Calculated properties

H-terminated Si(100)-(2×1), one H per surface dimer atom, reaction AcOH → OAc* + H* (by O-H scission, opening one of the surface's Si-Si bonds; AcOH = acetic acid), 1.18 nm² periodic slab model by optB88-vdW//r2SCAN+rVV10 (remark: r2SCAN+rVV10 missed its lab check on barriers) -> energy barrier with respect to the adsorbed state 1.45 eV, apparent activation energy relative to the separated reactants 1.03 eV
EtCpH/Rh(211), EtCpH: 1-ethylcyclopentadiene by detailed balance with unit sticking on rev-vdW-DF2 (remark: this method missed its lab check on binding energies) -> log10 of the desorption rate constant in s⁻¹ at 200 °C -12.5, log10 of the desorption rate constant in s⁻¹ at 300 °C -7.1, log10 of the desorption rate constant in s⁻¹ at 400 °C -3.3
gaseous Ir(O2CH)3, name: tris(formato)iridium by ωB97M-V//ωB97X-D3(BJ) -> Ir 5d character of the excess-electron orbital in the relaxed anion 81 %, O 2p character of the excess-electron orbital in the relaxed anion 14 %, r.m.s. radius of the attached electron's orbital in the geometry-optimised anion 1.4 Å
isolated Ta atom on substrate-free 1H-MoTe2 single layer with a through-thickness Te divacancy, one Te atom missing from each face at the same lateral site, at the highest point of the minimum-energy path through the sheet by r2SCAN+rVV10 -> out-of-plane distance from the centre plane of the sheet 1.50 Å, QTAIM charge of Ta 0.84 e, m_Hirshfeld(Ta) 0.02 μ_B, M_tot 1 μ_B, r_min(Ta–Mo) 2.44 Å, r_min(Ta–Te) 2.75 Å
cyclo[CCH2CH2CHCCHCH2CH]* → cyclo[CCCH2CH2CCHCH2CH]* + H* on Ir(111) by harmonic transition-state theory on r2SCAN+rVV10//rev-vdW-DF2 (remark: the same calculation in rev-vdW-DF2 missed its lab check on barriers) -> log10 k_fwd (s⁻¹) at 200 °C 11.7, log10 k_fwd (s⁻¹) at 300 °C 12.0, log10 k_fwd (s⁻¹) at 400 °C 12.2, common logarithm of the rate constant of the back reaction in s⁻¹ per site, at 300 °C and unit coverages 7.3
amorphous Al2O3 with 7.2 OH per nm², H2 adsorbed on a full inhibitor layer of ethanethiol (bound by EtSH + OH* → C2H5S* + H2O; 4.5 per nm²), 1.11 nm² cell by r2SCAN+rVV10 (remark: this method missed its lab check on layers' densities and losses; one patch of a glass that a learned potential made; the slab has a lower form) -> molecular adsorption energy (negative if bound) -0.05 eV
In_Sc defect 2.6 Å beneath the Al/Sc-terminated (111) surface of Al3Sc, relaxed In position: off-site by rev-vdW-DF2 (remark: this method missed its lab check on pure metals) -> reaction energy of In-for-Sc substitution by InH3 gas, with 3/2 H2(g) and solid Sc as by-products 0.56 eV, segregation energy E_seg with respect to the same type of site at a depth of 4.9 Å (negative if this site is favoured) -0.79 eV
bare monoclinic HfO2(-111), O atom (bonded to H and C, and to Hf of the surface) of intact adsorbed HCOOH, coverage 0.76 per nm² by PBEsol ΔSCF on r2SCAN+rVV10 geometries (remark: its lab check passed, but had no case like this; at best metastable, as a reacted form is lower) -> O 1s core ionization energy (relative to the vacuum level of the surface with no adsorbate, calibrated using one experimental peak) 538.27 eV, O 1s binding energy shift relative to the substrate peak 2.61 eV
clean Ru(0001) surface, inhibitor layer of 2,2,6,6-tetramethyl-3,5-heptanedione (enol) (bound by Hthd → C11H19O2* + ½ H2), 1.57 nm² periodic slab model by rev-vdW-DF2//r2SCAN+rVV10 (remark: r2SCAN+rVV10 missed its lab check on layers' densities and losses) -> saturation coverage θ_sat (filled until no sites remain or further molecules gain over 2.0 eV less than the first) 1.9 molecules per nm²
clean Cu(111) surface, reaction RuO4 → RuO3* + O* at a full inhibitor layer of acetic acid (bound by AcOH → C2H3O2* + ½ H2; 6.7 per nm²), less one molecule per cell,, surface cell area 1.48 nm², p = 10 Pa by transition-state theory on optB88-vdW//r2SCAN+rVV10 (remark: not checked against measurements; the inhibitors move aside, over an unknown barrier; with estimated vibrations) -> Arrhenius activation energy of the reaction from the adsorbed state at 250 °C 1.26 eV, log10 of the first-order rate constant for reaction of the adsorbed species, in s⁻¹, at 250 °C 1.0, log k_b (base 10, backward reaction, s⁻¹) at 250 °C 12.1, lg(r_f / s⁻¹) per site, reverse reaction excluded, T = 250 °C 1.0
defect complex of an oxygen vacancy and an added nitrogen atom near the a-HfO2/a-InGa3Zn2O8 heterointerface, d_int = 2.0 Å (in a-HfO2, from interface #1) by HISS (remark: one site in one model; not checked against measurements) -> energy gain on capture of a free N atom (positive if bound) without change of the charge state 0 5.29 eV
Zr-doped antipolar orthorhombic Pbca HfO2 with 25% of the cation sites occupied by Zr, σ = 0, single SQS configuration, Hf24Zr8O64 by HSE06 on r2SCAN+rVV10 geometries (remark: not checked against measurements) -> ΔE relative to the polar Pca2_1 phase -11.9 meV per formula unit
a-In–Ga–Zn–O with cation ratio In:Ga:Zn = 10:1:1, In atom (with a share of the trapped electrons; neighbours O at 2.07, 2.11 and 2.13 Å; nearest metal In at 3.17 Å; 3.86 Å from the defect) at an O vacancy holding one H (charge -1; as H on metal; the missing O was bonded to 3 In; nearest metals In at 2.1 Å, In at 2.1 Å, In at 3.1 Å, In at 3.6 Å and Ga at 3.7 Å) by DFT-r2SCAN (remark: such values missed their lab check, which had only other elements; a learned potential made the glass; it may ionize in a larger cell; metals trap two of the electrons, and in HSE06 such forms are almost never as stable as charge +1; includes a lasting rearrangement of the glass) -> ¹¹⁵In quadrupole coupling C_Q (eQV_zz/h) 192 MHz, asymmetry parameter of the nuclear quadrupole interaction 0.48
interstitially incorporated O2 molecule in amorphous indium-zinc oxide (In:Zn molar ratio of 1:3), cavity-adjacent position occupied in the 0 charge state by spin-triplet O2, both O atoms uncoordinated by metal, ε_F at the CBM, chemical potential taken from O2 gas by DD-PBE0 (remark: a learned potential made the glass; not checked against measurements, and a related check on crystals missed; without dispersion; one site in one model) -> defect formation energy, q = 0 1.37 eV, defect formation energy, q = -1 0.76 eV, defect formation energy, q = -2 0.09 eV
shorted FeCAP made of (111)-oriented Pca21 Hf0.5Zr0.5O2 and Ru(0001) electrodes, 6 cation planes thick, ordered alloy, hcp Ru strained to fit the film, abrupt single-domain model, polarization counted from cubic fluorite, with 1/2 O removed for each outermost cation at its top interface, polarized toward the top interface by PBEsol on r2SCAN+rVV10 geometries (remark: not checked against measurements) -> electric field in the film perpendicular to the interfaces (positive in the polarisation direction) -0.9 MV/cm
amorphous InGaZnO4 with 6.9 OH per nm², surface Zn atom (bonded to H and 3 O; 3.4 Å below the adsorbate-free surface's top heavy atom) beside intact adsorbed SiHCl3, coverage 0.86 per nm² by r2SCAN on r2SCAN+rVV10 geometries (remark: one small patch, and a learned potential made the glass; the surface is metastable, as it has a lower form; at best metastable, as a reacted form is lower; a bond of the surface opens) -> ground-state QTAIM charge of Zn 1.24 e, Bader charge of Zn with the core hole (hole charge included) 1.80 e